r2SCAN run on La2Mg4RhAu (Amm2, no. 38) finished: C44 = 20.9 GPa, C55 = 30.7 GPa, C66 = 44.2 GPa
r2SCAN run on Nb3ZnN (Cmcm, no. 63) finished: K0 = 213 GPa
r2SCAN run on YCo2AlC (Cmcm) finished: optical absorption per unit volume of a small spherical particle in water between 400 and 700 nm = 16 μm²/μm³, optical absorption per unit volume of a small spherical particle in water between 700 and 1350 nm = 5.7 μm²/μm³
r2SCAN run on RhIrSn4 (P4/mmm, no. 123) (remark: metallic, and in good metals electrons carry most of the heat) finished: carrier thermal conductivity at room temperature according to the Wiedemann–Franz law = 45 W/m-K, Pugh's ductility index (B/G) = 3.43, P-wave velocity VP = 4.12 km s⁻¹, shear-wave speed cs = 1.89 km s⁻¹, Debye velocity = 2.13 km s⁻¹, θ_Debye = 228 K, minimal lattice thermal conductivity (k_min) = 0.57 W/m-K